Calculated properties

r2SCAN predicts that ZrAuGa (space group F-43m) has a mean atomic volume of 20.5 Å^3/atom.
HSE06 gives Ti7GeO16 (space group Pmmm) a mean atomic volume of 10.2 Å^3/atom.
PBEsol predicts that tetragonal Zr2MoN2 (space group P4/nmm) has a mean atomic volume of 12.6 Å^3/atom.
r2SCAN predicts that the (210) face of rutile platinic oxide has a surface energy γ of 1.52 J/m^2.